Calculations on the AlCu (100) surface [Pmma, No. 51] (slab: large) with r2SCAN meta-GGA yield an energy of chlorine adsorption with the regularized-restored SCAN (r²SCAN) functional of -0.83 eV.
Calculations on the Bi3Mg4 (0001) surface [P-3m1, No. 164] (slab: large) with r2SCAN meta-GGA yield an energy of chlorine adsorption with the regularized-restored SCAN (r²SCAN) functional of -1.55 eV.